First-principles data

At the r2SCAN level, Al substituting for Ru at the Σ9 (221)[1-10] symmetric tilt grain boundary in CsCl-type RuAl (substituting on the most compressed Ru site, one antisite atom per 0.80 nm²) (remark: not checked against measurements; the antisite atom relaxes over 1 Å off that site) shows an energy change on moving the solute from a substitutional site in bulk RuAl to the segregation site of -0.04 eV.